First-principles data

sodium indium gallium bromide NaInGa2Br8 [P-3]; r2SCAN+rVV10; n-type DOS effective mass 0.67 m_e; effective density of states at the conduction band edge at 300 K 1.4e+19 cm⁻³; energy separation between the two lowest conduction bands 0.31 eV; effective mass of holes 3.8 m_e; density of states effective mass of holes 11 m_e; effective density of states at the valence band edge at 300 K 8.6e+20 cm⁻³
cesium radium iodide Cs2RaI4 [C2/m]; r2SCAN+rVV10; n-type DOS effective mass 0.68 m_e; effective density of states at the conduction band edge at 300 K 1.4e+19 cm⁻³; energy separation between the two lowest conduction bands 1.17 eV; effective mass of holes 1.2 m_e; density of states effective mass of holes 1.5 m_e; effective density of states at the valence band edge at 300 K 4.6e+19 cm⁻³
calcium molybdenum oxide CaMo2O4 [Pnma]; r2SCAN+U; n-type DOS effective mass 5.6 m_e; effective density of states at the conduction band edge at 300 K 3.3e+20 cm⁻³; energy offset of the next same-spin conduction band 0.00 eV; effective mass of holes 16 m_e; density of states effective mass of holes 14 m_e; effective density of states at the valence band edge at 300 K 1.3e+21 cm⁻³
Cs5RbZnCoO5 [Cm]; r2SCAN+U+rVV10; n-type DOS effective mass 0.30 m_e; effective density of states at the conduction band edge at 300 K 4.1e+18 cm⁻³; energy offset of the next same-spin conduction band 1.37 eV; energy distance to the bottom of the conduction band of opposite spin 0.16 eV; effective mass of holes 41 m_e; density of states effective mass of holes 12 m_e